Simulation summary

the reaction ScCp2Cl* + Si* → ScCp2* + SiCl* on Sc/Si-terminated ScSi(010) (axes c < a < b) / rev-vdW-DF2 (remark: this method missed its lab check; no saddle, and the path may rise further) / energy of the highest point on the proposed path relative to the reactants adsorbed separately 2.49 eV
RuCl4* + B* → RuCl3* + BCl* on Ru(0001) (23.6 B/nm² precoverage), 1.02 nm² cell / RPBE//rev-vdW-DF2 (remark: the surface itself rearranges; a bond is so stretched that an adsorbate may be little more than its pieces; an adsorbed state may be short-lived; the layer has a lower arrangement that the search missed; the barrier may be far too high, as the path may not begin at the reactant's lowest pose; the search may have missed a lower arrangement of the layer; the barrier may be far too high, as the top wasn't joined to the reactant; the barrier may be too low, as DFT didn't follow the whole path; no saddle, as the path falls straight to the products) / energy of the highest point on the proposed path relative to the reactants adsorbed separately 0.72 eV
reaction of surface-bound N$_{2}$H$_{4}$ with one bromine adatom that leaves NH$_{2}$NH and HBr adsorbed on the Mo/N-terminated (001) face of beta-phase Mo$_{2}$N / RPBE//rev-vdW-DF2 (remark: a lower minimum lies just before the saddle; no saddle, and the path may rise further) / energy of the highest point on the proposed path relative to the reactants adsorbed separately 1.62 eV
reaction ZrHCl$_{3}$* + H* → ZrCl$_{3}$* + H$_{2}$* on Al-terminated D023-ZrAl$_{3}$(110) / r²SCAN+rVV10//rev-vdW-DF2 (remark: the same calculation in rev-vdW-DF2 missed its lab check; a stray imaginary mode, so a lower structure may lie near; no saddle was found on the path) / energy of the highest point on the proposed path relative to the reactants adsorbed separately 1.22 eV